First-principles data

PBE0-D3(BJ)//ωB97X-D3(BJ) gives the pre-abstraction complex for Ti(CH3)Cl3 + CH3 → Ti(CH3)Cl2 + CH3Cl (gas phase) (total electron spin 1/2) (remark: not checked against measurements) a ΔH(298 K) relative to separated reactants of -9.7 kJ mol⁻¹. r2SCAN ΔSCF gives an In atom (neighbours O at 2.12, 2.19, 2.21, 2.22 and 2.41 Å; H at 1.85 Å; nearest metal In at 3.03 Å; 1.85 Å from the defect) at an O vacancy holding one H (charge -1; as H on metal; the missing O was bonded to 3 In and 1 Ga; nearest metals In at 2.1 Å, In at 2.2 Å, Ga at 2.5 Å, In at 2.7 Å and In at 3.6 Å) in amorphous In-Ga oxide (In:Ga = 3:1) (remark: not checked against measurements; a learned potential made the glass; it may ionize in a larger cell; metals trap two of the electrons, and in HSE06 such forms are almost never as stable as charge +1; without the cell's charged background, about 0.2 eV higher per unit of positive charge) an In 3d core-level shift (CLS) from the mean In binding energy in the pristine film of 0.27 eV. r2SCAN on HSE06 geometries predicts that the gallium–aluminum complex (Ga_Si–Al_Si) in alpha-quartz silicon(IV) oxide (P3221) (defect charge -1, electron spin 1/2, point symmetry ~C1) has a total spin population on the Al atoms of -0.01 electrons, a total spin population on the Ga atoms of -0.01 electrons, a total spin population on the O atoms of 1.01 electrons and a total spin population on the Si atoms of 0.00 electrons. HSE06 predicts that the titanium–aluminum complex (Ti_Hf–Al_Hf) in monoclinic hafnium(IV) oxide (P21/c) (charge 0, spin 1/2, about C1 symmetry, nucleus: O with 1 Al at 2.10 Å, 1 Ti at 2.24 Å and 1 Hf at 2.26 Å, with the most spin) (remark: a lower, rearranged state exists) has a Np↑ − Np↓ in the atom's PAW sphere of 0.705 electrons.